## Janus monolayer Sn2STe of SnS type with Sn–S in the top sublayer and Sn–Te in the bottom sublayer, relaxed from a polar initial structure
r2SCAN+rVV10 results
remark: not checked against measurements
cation effective charge over the full polar displacement: 4.6 e